DFT results

amorphous In-Zn oxide (In:Zn = 1:5), O atom (bonded to 1 In and 3 Zn; 3.87 Å from the defect) at interstitial H (charge +1; as a hydroxyl; nearest metals In at 2.5 Å, Zn at 2.5 Å, Zn at 2.6 Å, Zn at 2.8 Å and Zn at 2.8 Å) | r2SCAN (remark: such values missed their lab check; a learned potential made the glass; includes a lasting rearrangement of the glass) | ¹⁷O quadrupole coupling C_Q (eQV_zz/h): 3.19 MHz | asymmetry parameter of the nuclear quadrupole interaction: 0.79
α-Al₂O₃(11̄02) after fluorination, carrying 8.2 terminal and 8.2 bridging F atoms per nm², Cl atom (in Cl3Hf; bonded to Hf; one of 3 alike) of reacted HfCl4 (split into Cl3Hf (on F) and Cl (on Al)), 0.82 nm⁻² coverage | r²SCAN ΔSCF on r²SCAN+rVV10 geometries (remark: its lab check passed, but had no case like this; the surface is metastable, as it has a lower form; other products may be lower) | Cl 2p3/2 core-level binding energy (CLBE, from the surface's pre-adsorption vacuum level, aligned to one measured peak): 207.48 eV
slab model of the monoclinic HfO₂ (111) surface (P21/c, free-standing, 6 cation layers), bare, 1 Si_Hf per 49 Å² cell, dopants in the second cation layer | one-shot HSE06 on r²SCAN+rVV10 orbitals and geometries (remark: the same calculation in r2SCAN+rVV10 missed its lab check) | segregation energy relative to the film center (negative = favorable): -0.771 eV per Si
tetragonal Ti₂CN (I4₁/amd, tetragonal), Sn_Ti, alloy with an ordered atomic arrangement | r2SCAN (remark: not checked against measurements) | Sn impurity formation energy, referenced to bulk Sn and bulk Ti: 6.46 eV
cyclo[CCCH2CH2CCHCH2CH] adsorbed on Ir(100) | rev-vdW-DF2 | minimum adsorbate–surface C–Ir distance: 2.09 Å | longest C-C bond length in the adsorbate: 1.59 Å
amorphous ternary oxide containing indium and zinc in a mole ratio of 1 to 1, O atom (bonded to 1 In and 3 Zn at 1.97 to 2.11 Å), quenched, defect-free, sample ID 6 | HSE06 on r²SCAN geometries (remark: such values missed their lab check; a learned potential made the glass; the sign means little, as η is near 1) | ¹⁷O quadrupole coupling C_Q (eQV_zz/h): -2.57 MHz
short-circuited Rh(111)/Hf₀.₅Zr₀.₅O₂(111)/Rh(111) capacitor with the film in the ferroelectric Pca2_1 phase, 6 cation planes thick, ordered alloy, fcc Rh strained to fit the film, abrupt single-domain model, polarization counted from cubic fluorite, with 1/2 O removed for each outermost cation at its top interface, polarized away from the top interface | RPBE on r²SCAN+rVV10 geometries (remark: not checked against measurements) | ΔΦ_Bn (top interface, vs. stoichiometric interface): -0.26 eV
4H-SiC (P63mc), Mg on Si's site next to Mg on Si's site, 4H polytype, charge -1, spin 3/2, on the hexagonal site of Si and the quasi-cubic site of Si, about C1 symmetry, nucleus: C with 3 Si at 1.82 to 1.84 Å and 1 Mg at 2.09 Å, 3.24 Å from the atom with the most spin | r²SCAN on HSE06 geometries | net spin within the atom's Voronoi cell: 0.128 electrons
transition state of the gas-phase ligand exchange Ni(acac)2 + AlH(CH3)2 → NiH(acac) + Al(acac)(CH3)2, triplet path, step 2 of 2; acac: acetylacetonate | ωB97X-D3(BJ) | fragment spin population of reactant 1: 1.82
bilayer of BiTeI (Te-Bi-I from the bottom) in AbC CbA stacking, site letters run upward through the stack, cations lowercase and anions uppercase | LDA (remark: not checked against measurements) | E − E(AbC AcB): 90.08 meV per unit cell | van der Waals gap (distance between facing atomic planes): 3.849 Å | electrostatic potential of the top vacuum region relative to the bottom one: -568.0 mV
rutile GeO2 (P42/mnm) with Sb on 2.08% of the Ge sites (7.5×10²⁰ cm⁻³), periodic array of neutral dopants, at the undoped r2SCAN lattice, no spin-orbit coupling | LAK on r²SCAN geometries (remark: the same calculation in HSE06 missed its lab check) | Fermi level position above the VBM: 3.690 eV | doping-induced increase in optical bandgap: 0.971 eV | electron optical mass: 0.420 m0 | bare plasma energy: 1.56 eV
clean (111) surface of silver, Cl atom (bonded to 3 Ag of the surface) of the adsorbed product of the step TiCl4 → TiCl3* + Cl*, 0.87 nm⁻² coverage | PBEsol ΔSCF on r²SCAN+rVV10 geometries (remark: its lab check passed, but had no case like this; the product may have lower forms) | binding energy of the Cl 2p3/2 photoemission line (zero at the Fermi level, calibrated using one measured line): 197.69 eV
N replacing O near the interface between an Al₂O₃ overlayer and GaN(0001), 1.8 Å into the amorphous Al2O3 from interface 2, the N face, (000-1), of GaN against Al2O3, at a site bonded to 3 Al, Fermi level at the VBM of GaN, against N2 molecules and O2 molecules | HSE06 (remark: one site in one model; a lower electronic state wasn't relaxed; includes a wider rearrangement of the stack; not checked against measurements) | formation energy (q = +3): 4.46 eV
a-Al₂O₃ on a-InGaZnO₄, added N atom (bonded to 1 N at 1.56 Å, 1 Al at 1.84 Å and 1 In at 2.09 Å; 0.2 Å into the amorphous Al2O3 from the interface) at an O vacancy with 2 N in place of 2 O beside it (charge +2; 0.6 Å into the amorphous Al2O3 from the interface) in a stack | HSE06 (remark: one small model of the interface; includes a wider rearrangement of the stack; an unsure alignment; atoms move off their sites) | ground-state intrinsic atomic orbital charge q_IAO of N: -0.73 e
O interstitial in amorphous Ga₂O₃, at a site where it sits at charge 0 as a peroxide ion, one O bonded to Ga at 2.14 and 2.16 Å, the other O to Ga at 1.84 Å | r2SCAN (remark: a learned potential made the glass; not checked against measurements, and a related check on crystals missed; a single hole may be bound too weakly; one site in one model; a lower form of another sort isn't counted) | (−1/−2) thermodynamic transition level above the valence band edge: 0.54 eV
HBr* on m-ZrO₂(001) fluorinated with 7.5 bridging F per nm², adsorbed without dissociation, 0.93/nm² | r²SCAN+rVV10 (remark: at best metastable, as a reacted form is lower in r2SCAN+rVV10) | Bader charge on the adsorbate (net, positive for electron loss): 0.06 e | change in vacuum level on adsorption: -0.34 eV
Sc/Mo-codoped HfO₂ in the antipolar Pbca phase, 6.25 cation% Sc and 3.12 cation% Mo, no applied stress, one SQS realization with cell contents Hf₂₉Sc₂MoO₆₄ | HSE06 on r²SCAN+rVV10 geometries (remark: not checked against measurements) | computed bandgap (counting any defect levels): 3.17 eV
C_i near the SiO₂/4H-SiC(0001) and (000-1) interfaces (structure model 3), 5.0 Å into the amorphous SiO2 from interface 2, the C face, (000-1), of 4H-SiC against SiO2, bonded to 1 O + 1 Si at charge +2, bonded to 1 O + 2 Si at charge -2, Fermi level at the VBM of 4H-SiC, against graphite | HISS (remark: one site in one model; includes a wider rearrangement of the stack; not checked against measurements) | formation energy (q = +1): 4.08 eV | formation energy (q = 0): 4.38 eV | formation energy (q = -1): 8.30 eV
subsurface interstitial Cl under the Al/Ru-terminated RuAl(110) surface, 1.3 Cl atoms/nm², most stable site 2.15 to 4.3 Å deep | BEEF-vdW on rescaled rev-vdW-DF2 geometries (remark: the same calculation in rev-vdW-DF2 missed its lab check on pure metals; metastable, as a structure with a displaced host atom lies lower) | formation energy of absorbed chlorine from HCl(g) with ½ H₂(g) as byproduct (negative means exothermic): 5.14 eV | energy relative to adsorbed Cl: 6.38 eV
amorphous ternary oxide containing indium and zinc in a mole ratio of 1 to 2, In atom (bonded to 5 O; to 6 O without the defect; 2.71 Å from the defect) at an O vacancy (charge 0; the missing O was bonded to 3 In and 2 Zn; nearest metals Zn at 1.6 Å, In at 1.9 Å, In at 2.4 Å, Zn at 2.4 Å and In at 2.7 Å) | r2SCAN (remark: not checked against measurements; a learned potential made the glass; includes a lasting rearrangement of the glass; with the core hole its sign may differ) | initial-state In 1s core-level binding energy shift relative to the In average in the defect-free film: 0.35 eV | ΔE_B(In 1s, initial state) with respect to the same site in the defect-free cell: 0.19 eV
wurtzite GaN (P63mc), Fe on Ga's site next to Li on Ga's site, charge 0, spin 5/2, about C1 symmetry, nucleus: Fe with 4 N at 1.85 to 1.95 Å, part of the defect and with the most spin | r²SCAN on HSE06 geometries (remark: transition-metal guests' couplings missed their lab check; the ground state is unsure; may be spin-contaminated; the orbital term is left out, and may be large) | isotropic ⁵⁷Fe hyperfine coupling constant A_iso: -8.56 MHz | anisotropic ⁵⁷Fe hyperfine coupling constant b (A∥ = a + 2b): -1.43 MHz
cyclo[C(CH₃)N(CH₃)SiH₂N(CH₃)] adsorbate on Ni/Si-terminated NiSi(010), Miller indices for b < a < c | rev-vdW-DF2 (remark: this method missed its lab check) | formation energy with CH₄(g), NH₃(g), SiH₄(g) and H₂(g) as reference species: 1.83 eV
gas-phase reaction Hf(MeCp)2(CH3)2 + HOSiH2OSiH2OH → Hf(OSiH2OSiH2OH)(MeCp)2(CH3) + CH4, second reactant: a molecular model of a pair of neighbouring silanols; surface modeled: silica | ωB97X-D3(BJ) | r(H–O) for the bond formed in the first product: 0.97 Å | BO_Mayer(H–O) of the new bond in product 1: 0.89
MoI₄ on Si-terminated tetragonal MoSi₂(112) with 6.5 CH₃ nm⁻² preadsorbed, slab area 1.24 × 10⁻¹⁴ cm² per cell | RPBE//rev-vdW-DF2 (remark: the same calculation in rev-vdW-DF2 missed its lab check on clean surfaces; the surface itself rearranges; the layer has a lower arrangement that the search missed; may include a further rebuilding of the surface) | adsorption energy, with more negative values meaning stronger binding: 0.18 eV
Q³ α-cristobalite SiO₂(101) surface (4.9 SiOH nm⁻²), band of the bend of CH bonded to two C and Hf (mixed with the C-C stretch of CH bonded to two C and Hf; the highest in wavenumber of 5 such; 2 modes per cell) at the reacting site before the step O-Hf(C5H5)(NMe2)2* → O-HfH(C5H5)(NMe2)* + MeN=CH2 (earlier: HfCp(NMe2)3 binds at O-H and loses NMe2 as HNMe2), computational cell 1.6 nm² in area | r²SCAN+rVV10 | share of the assigned vibration in the band: 55 %
atomic O adsorbed on Mo(321) precovered with 13.2 O per nm², 1.67 nm² cell | r²SCAN+rVV10//rev-vdW-DF2 (remark: the same calculation in rev-vdW-DF2 missed its lab check on clean surfaces; the layer rearranges into a lower form than its reference) | formation energy with H₂O(g) and H₂(g) as reference states: -1.97 eV
P21/c monoclinic Hf₀.₅Zr₀.₅O₂ with cation-site La (6.25%) and anion-site H (3.12%), no applied stress, one SQS realization with cell contents Hf₁₅Zr₁₅La₂O₆₂H₂ | r²SCAN+rVV10 | effective coordination number of oxygen: 3.4 | d_mean(O), bond length: 2.142 Å | effective coordination number of hydrogen: 2.8 | d_mean(H), bond length: 2.071 Å
the gas-phase protolysis MoF5 + HCOOH → Mo(HCOO)F4 + HF | transition-state theory with Eckart tunneling on PBE0-D3(BJ)//ωB97X-D3(BJ) (remark: the same calculation in ωB97M-V missed its lab check on rates; a lower saddle may exist; overstated, as the saddle lies below the reactants) | base-10 logarithm of the limiting high-pressure rate constant k_∞ in cm³ molecule⁻¹ s⁻¹ at 100 °C: -14.5 | base-10 logarithm of the limiting high-pressure rate constant k_∞ in cm³ molecule⁻¹ s⁻¹ at 200 °C: -14.5 | base-10 logarithm of the limiting high-pressure rate constant k_∞ in cm³ molecule⁻¹ s⁻¹ at 300 °C: -14.5 | base-10 logarithm of the limiting high-pressure rate constant k_∞ in cm³ molecule⁻¹ s⁻¹ at 400 °C: -14.4
Si(110) with a single hydrogen atom chemisorbed on each first-layer silicon atom, etch step (*Si)(*SiH)Si(OH)2 + H2O(g) → (*SiH)Si(OH)3 + *SiH (H2O breaking the Si-Si back bond; once the site has reacted with 1 H2O), simulation box with 1.25 nm² in-plane area | r²SCAN+rVV10 | Si–O distance of the newly created bond at the product geometry: 1.64 Å | Si–H distance of the newly created bond at the product geometry: 1.49 Å
orthorhombic titanium monosilicide (Pnma, orthorhombic), W diffusing by the vacancy mechanism, on the Ti site, paired with a V_Ti, axes b < c < a, rich limits from the pure elements or spontaneous vacancy formation, competing phases ignored | r2SCAN (remark: this method missed its lab check; diffusion in real samples may be far faster) | diffusion activation energy at the equilibrium vacancy concentration under Ti-rich conditions: 7.26 eV | diffusion activation energy at the equilibrium vacancy concentration under Si-rich conditions: 5.65 eV
exit-channel complex of the gas-phase ligand exchange TaBr₅ + Al(N(CH₃)₂)3 → Ta(N(CH₃)₂)Br₄ + Al(N(CH₃)₂)2Br, 2S+1 = 1 | ωB97X-D3(BJ) | d(Ta–Br) for the bond broken by the reaction: 4.60 Å | Mayer bond order of the Ta–Br bond broken in the reaction: 0.00 | d(Al–N) for the bond broken by the reaction: 1.95 Å | Mayer bond order of the Al–N bond broken in the reaction: 0.62 | Ta-N bond distance (bond that forms during the reaction): 2.23 Å | Ta-N Mayer bond order (bond formed by the reaction): 0.67
clean (0001) surface of ruthenium, band of the up-and-down vibration of H bonded to three Ru (the higher in wavenumber of 2 such; 3 modes per cell) at the reacting site after the step SiH2* → SiH* + H* (earlier: SiH4 dissociates at its bond to H, then the fragment gives H to the face), computational cell 1.0 nm² in area | r²SCAN+rVV10 (remark: such values missed their lab check in r2SCAN+rVV10; one H had left the Si atom beforehand, which the equation doesn't show; the product may have lower forms) | intensity-weighted average harmonic wavenumber: 1214 cm^-1 | harmonic frequency of the deuterated isotopologue (D replacing H): 861 cm^-1